Simulation summary

Task: estimate the GGA-PBEsol result for the band of the Si-O stretch of OH bonded to Si (mixed with the Si-O stretch of O bonded to Hf and Si; the higher in wavenumber of 2 such; one mode per cell) at the reacting site after the step O-H* + O-HfI3* → (O)2HfI2* + HI (earlier: HfI4 binds at O-H and loses I as HI) on a-SiO2 terminated by OH at an areal density of 4.1 nm⁻² (in-plane cell area of 1.5 nm²) (remark: one small patch, and a learned potential made the glass; the product may have lower forms).
Answer: mean length of the stretching bonds 1.607 Å